With r2SCAN meta-GGA, we obtain for a C vacancy near the interface of nitridated SiO<sub>2</sub> with the polar faces of 4H-SiC (5.8 Å into the 4H-SiC from interface 2, the C face, (000-1), of 4H-SiC against nitrided SiO2, at a site bonded to 4 Si) (remark: one site in one model; shallow levels aren't counted) a stable charge with the Fermi level at the VBM of 4H-SiC of 2 e and a stable charge with the Fermi level at the CBM of 4H-SiC of -2 e.